[LDA+U+SOC] KRbU2O6 in No. 225 (remark: doubtful): effective mass of electrons = 1.46 m0
[PBEsol] AgAuAl2O4 in No. 12: effective mass of electrons = 0.66 m0